* wurtzite AlN with Dy on 33.3% of the cation sites, stress-free, one quasi-random Al32Dy16N48 cell: PBEsol ε⊥(0) relative to c at fixed strain 10.79, κ33 (static, fixed strain) 14.01
* wurtzite GaN with Li on 12.5% of the cation sites and Zr on 25% of the cation sites, stress-free, one quasi-random Ga30Zr12Li6N48 cell: HSE06 (remark: not checked against measurements) ε⊥(0) relative to c at fixed strain 11.06, κ33 (static, fixed strain) 18.80
* Ga and Y co-doped wurtzite AlN (4.17% and 4.17% of cation sites, respectively), stress-free, Al₄₄Ga₂Y₂N₄₈ SQS supercell, one configuration: r2SCAN+rVV10 ε⊥(0) relative to c at fixed strain 8.19, κ33 (static, fixed strain) 9.66
* AlN (wurtzite), In content 16.7% of cation sites, (0001) film, -1% biaxial strain, one Al₄₀In₈N₄₈ SQS: r2SCAN (remark: not checked against measurements) ε⊥(0) relative to c at fixed strain 8.25, κ33 (static, fixed strain) 9.64
* AlN (wurtzite), Lu content 16.7% of cation sites, (0001) film, 0% biaxial strain, one Al₄₀Lu₈N₄₈ SQS: PBEsol (remark: not checked against measurements) ε⊥(0) relative to c at fixed strain 9.11, κ33 (static, fixed strain) 11.38
* AlN (wurtzite), B content 4.17% of cation sites, (0001) film, -2% biaxial strain, one Al₄₆B₂N₄₈ SQS: LDA (remark: not checked against measurements) ε⊥(0) relative to c at fixed strain 7.92, κ33 (static, fixed strain) 9.32
* ZnO (wurtzite), Mg content 33.3% of cation sites, (0001) film, +3% biaxial strain, one Zn₃₂Mg₁₆O₄₈ SQS: r2SCAN+rVV10 (remark: not checked against measurements) ε⊥(0) relative to c at fixed strain 7.66, κ33 (static, fixed strain) 9.59
* Li and Nb co-doped wurtzite GaN (4.17% and 4.17% of cation sites, respectively), stress-free, Ga₄₄Li₂Nb₂N₄₈ SQS supercell, one configuration: r2SCAN (remark: not checked against measurements) ε⊥(0) relative to c at fixed strain 10.26, κ33 (static, fixed strain) 11.72
* wurtzite ZnO with Be on 25% of the cation sites, stress-free, one quasi-random Zn36Be12O48 cell: PBEsol (remark: not checked against measurements) ε⊥(0) relative to c at fixed strain 9.24, κ33 (static, fixed strain) 10.41
* Mg and Zr co-doped wurtzite AlN (16.7% and 16.7% of cation sites, respectively), (0001) film, 0% biaxial strain, one Al₃₂Mg₈Zr₈N₄₈ SQS: r2SCAN+rVV10 (remark: not checked against measurements) ε⊥(0) relative to c at fixed strain 9.45, κ33 (static, fixed strain) 12.79
* wurtzite GaN with Y on 33.3% of the cation sites, (0001) film at +3% biaxial strain, one quasi-random Ga32Y16N48 cell: LDA (remark: not checked against measurements) ε⊥(0) relative to c at fixed strain 12.85, κ33 (static, fixed strain) 17.39
* B and Lu co-doped wurtzite AlN (16.7% and 16.7% of cation sites, respectively), stress-free, Al₃₂B₈Lu₈N₄₈ SQS supercell, one configuration: r2SCAN ε⊥(0) relative to c at fixed strain 10.14, κ33 (static, fixed strain) 13.24
* Li and Hf co-doped wurtzite GaN (2.08% and 4.17% of cation sites, respectively), stress-free, Ga₄₅Hf₂LiN₄₈ SQS supercell, one configuration: PBEsol (remark: not checked against measurements) ε⊥(0) relative to c at fixed strain 10.38, κ33 (static, fixed strain) 11.72
* hexagonal wurtzite GaN with a cation-site Zn fraction of 4.17% and an anion-site O fraction of 4.17%, stress-free, Ga₄₆Zn₂N₄₆O₂ SQS supercell, one configuration: r2SCAN (remark: not checked against measurements) ε⊥(0) relative to c at fixed strain 9.69, κ33 (static, fixed strain) 10.71
* Mg and Hf co-doped wurtzite GaN (8.33% and 8.33% of cation sites, respectively), stress-free, Ga₄₀Mg₄Hf₄N₄₈ SQS supercell, one configuration: HSE06 (remark: not checked against measurements) ε⊥(0) relative to c at fixed strain 9.60, κ33 (static, fixed strain) 11.72
* Ca and Zr co-doped wurtzite GaN (8.33% and 8.33% of cation sites, respectively), (0001) film, 0% biaxial strain, one Ga₄₀Ca₄Zr₄N₄₈ SQS: LDA (remark: not checked against measurements) ε⊥(0) relative to c at fixed strain 10.84, κ33 (static, fixed strain) 12.94
* wurtzite AlN with Mg on 8.33% of the cation sites and Hf on 8.33% of the cation sites, (0001) film at -1% biaxial strain, one quasi-random Al40Mg4Hf4N48 cell: LDA (remark: not checked against measurements) ε⊥(0) relative to c at fixed strain 8.54, κ33 (static, fixed strain) 10.94
* Mg and Ti co-doped wurtzite Al₀.₆₇Sc₀.₃₃N (2.08% and 2.08% of cation sites, respectively), stress-free, Al₃₀Sc₁₆TiMgN₄₈ SQS supercell, one configuration: HSE06 ε⊥(0) relative to c at fixed strain 9.38, κ33 (static, fixed strain) 13.25
* hexagonal wurtzite AlN with a cation-site Ti fraction of 4.17% and an anion-site C fraction of 4.17%, stress-free, Al₄₆Ti₂C₂N₄₆ SQS supercell, one configuration: HSE06 ε⊥(0) relative to c at fixed strain 8.06, κ33 (static, fixed strain) 10.04
* Al₀.₆₇Sc₀.₃₃N (wurtzite), B content 8.33% of cation sites, (0001) film, +3% biaxial strain, one Al₂₈Sc₁₆B₄N₄₈ SQS: r2SCAN+rVV10 (remark: not checked against measurements) ε⊥(0) relative to c at fixed strain 10.60, κ33 (static, fixed strain) 18.53
* wurtzite AlN with La on 33.3% of the cation sites, (0001) film at -1% biaxial strain, one quasi-random Al32La16N48 cell: r2SCAN (remark: not checked against measurements) ε⊥(0) relative to c at fixed strain 15.80, κ33 (static, fixed strain) 17.78
* ZnO (wurtzite), Sr content 8.33% of cation sites, stress-free, Zn₄₄Sr₄O₄₈ SQS supercell, one configuration: r2SCAN+rVV10 (remark: not checked against measurements) ε⊥(0) relative to c at fixed strain 8.85, κ33 (static, fixed strain) 9.79
* Al₀.₇₅Sc₀.₂₅N (wurtzite), Ga content 8.33% of cation sites, stress-free, Al₃₂Sc₁₂Ga₄N₄₈ SQS supercell, one configuration: r2SCAN+rVV10 ε⊥(0) relative to c at fixed strain 9.20, κ33 (static, fixed strain) 11.97
* GaN (wurtzite), In content 33.3% of cation sites, (0001) film, 0% biaxial strain, one Ga₃₂In₁₆N₄₈ SQS: PBEsol (remark: not checked against measurements) ε⊥(0) relative to c at fixed strain 11.55, κ33 (static, fixed strain) 12.80
* wurtzite Al0.75Sc0.25N with Zn on 2.08% of the cation sites and Si on 2.08% of the cation sites, stress-free, one quasi-random Al34Sc12SiZnN48 cell: r2SCAN ε⊥(0) relative to c at fixed strain 9.18, κ33 (static, fixed strain) 11.98
* wurtzite Al0.67Sc0.33N with O on 12.5% of the anion sites and compensating vacancies on 4.17% of the cation sites, stress-free, one quasi-random Al30Sc16N42O6 cell: HSE06 ε⊥(0) relative to c at fixed strain 8.86, κ33 (static, fixed strain) 12.73
* wurtzite-structure AlN with 6.25% anion-site occupancy by oxygen and 2.08% charge-compensating metal-site vacancies, Al₄₇N₄₅O₃ cell, film with (0001) orientation at -2% equibiaxial strain: r2SCAN (remark: not checked against measurements) ε⊥(0) relative to c at fixed strain 7.30, κ33 (static, fixed strain) 8.82
* AlN (wurtzite), Ga content 8.33% of cation sites, stress-free, Al₄₄Ga₄N₄₈ SQS supercell, one configuration: LDA ε⊥(0) relative to c at fixed strain 8.18, κ33 (static, fixed strain) 9.59
* Zn and Sn co-doped wurtzite AlN (12.5% and 12.5% of cation sites, respectively), stress-free, Al₃₆Zn₆Sn₆N₄₈ SQS supercell, one configuration: HSE06 ε⊥(0) relative to c at fixed strain 8.74, κ33 (static, fixed strain) 10.38
* GaN (wurtzite), Sc content 16.7% of cation sites, (0001) film, +1% biaxial strain, one Ga₄₀Sc₈N₄₈ SQS: r2SCAN+rVV10 (remark: not checked against measurements) ε⊥(0) relative to c at fixed strain 10.37, κ33 (static, fixed strain) 12.07
* ZnO (wurtzite), Mg content 8.33% of cation sites, stress-free, Zn₄₄Mg₄O₄₈ SQS supercell, one configuration: PBEsol (remark: not checked against measurements) ε⊥(0) relative to c at fixed strain 9.37, κ33 (static, fixed strain) 10.28
* Al₀.₇₅Sc₀.₂₅N (wurtzite), B content 2.08% of cation sites, stress-free, Al₃₅Sc₁₂BN₄₈ SQS supercell, one configuration: LDA ε⊥(0) relative to c at fixed strain 9.56, κ33 (static, fixed strain) 12.81